We ran RPBE on a Si dangling bond (backed by three Si, a centre of the Pb family) near the interface of SiO$_2$ on biaxially strained Si$_{0.75}$Ge$_{0.25}$(110) (in-plane lattice constant of Si) (0.9 Å into the Si0.75Ge0.25 from interface 1, total charge 0, reaction: Si-H → bare Si + H on a nearby anion) (remark: one path at one site in one model; the end is hardly a minimum; the same calculation in HSE06 missed its lab check) and found that its reverse barrier is 0.00 eV and its reaction energy (final less initial state) is 1.86 eV.
When the etch step *AlF + HCl(g) → *AlF-Cl + H (on 1 N), where Cl is shared with Al (HCl splitting its H-Cl bond) on AlN(0001), with three F for every four top Al atoms (at a site with one Al that starts bonded to F at 1.67, N at 1.91, N at 1.93 and N at 1.93 Å, 1.00 nm² cell) is calculated with rev-vdW-DF2//r2SCAN+rVV10 (remark: not checked against measurements; a higher saddle may lie on the way; a lower path may exist; the molecule first splits at other atoms; the polar slab has an unscreened field; the product isn't quite the equation's; the saddle covers only a later part of the step; the saddle covers only part of the step), the reverse barrier (from an intermediate) is 1.01 eV.
We ran rev-vdW-DF2//r2SCAN+rVV10 on the etch step *TiCl + HF(g) → *TiCl-F + H (on 1 O) (HF splitting its H-F bond) on TiO$_2$(110) (rutile, chlorinated, terminal Cl: 2.6 nm⁻², bridging Cl: 2.6 nm⁻²) (surface area of 1.15 nm² per cell) (remark: not checked against measurements; a barrierless path may exist; a higher saddle may lie on the way; includes the strain of a crowded layer; other bonds change too; sensitive to the slab's thickness; the product isn't quite the equation's; the saddle covers only a later part of the step; the saddle covers only part of the step; the saddle may be that of another motion) and found that its reverse barrier is 0.57 eV.
We ran r2SCAN+rVV10 on the etch step (*C)3CF + F(g) → (*C)2CF2 + *C• (F• breaking the C-C back bond) on diamond(111), with one F on each top C atom (0.88 nm² cell) (remark: this method missed its lab check on barriers; its electronic state is in doubt; semilocal DFT tends to lower or remove radicals' barriers) and found that its reverse barrier is 0.98 eV.